Cs3Hg2SnBr9 (P-3m1) by r2SCAN+rVV10 → computed Eg 0.0 eV